DFT results

## BaSrLaRuO₆ (space group R3), +1.5% [112̄0] uniaxial strain
PBEsol results
remark: not the ground state
magnetic moment: 0.3 Bohr magnetons per atom

## Zr₄Ag₃In (space group P4/mmm)
BEEF-vdW results
ΔHf: -0.1 eV atom⁻¹

## Sc₂Ga (space group I4/mmm)
PBEsol results
remark: doubtful
ρλ along the c-axis: 30.92 10⁻¹⁶ Ω m²

## zinc monoxide, biaxial ε∥ = -0.8%, (112̄0) plane
PBEsol results
calculated smallest direct gap: 0.722 eV
measured: unstrained ZnO (hexagonal, P63mc): band gap 3.35 eV

## ZnSc₂InN (space group P4/mmm), keeping the MgSc₂InN lattice
MACE-MPA-0 (machine-learned potential) results
remark: without LO-TO splitting
top zone-centre optical mode: 277 cm-1

## LuVN₂ (space group P6₃/mmc)
PET-MAD-S 1.6 (machine-learned potential) results
atomic volume: 11 Å³ per atom

## Rb2AgRhH6 (space group P-3m1), -4.5% biaxial strain in the (0001) plane, other dimensions held
PBEsol results
remark: without LO-TO splitting
top zone-centre optical mode: 1838 cm-1

## Mg₂Y₂Au₂AgZn (space group P4̄m2), keeping the Mg₂Sc₂Au₂AgZn lattice
r2SCAN results
bulk resistivity at room temperature: 23 μΩ·cm

## Sc6InN7 (space group R-3)
evGW0@r2SCAN results
calculated band gap Eg: 1.7 eV

## Mg2NbPd3 (space group P4/mmm), +2% biaxial strain in the (100) plane
r2SCAN results
atomic volume: 16 Å³ per atom

## silver aluminum disulfide (space group R3̄m), -2.4% [11̄00] uniaxial strain
r2SCAN results
strain energy Es: 3.546 meV per atom
uniaxial stress σ (positive in tension): -2.307 GPa

## MnFe₂Ru (space group I4/mmm)
PBEsol results
lowest zone-centre optic mode frequency (negative when imaginary): 134.7 cm-1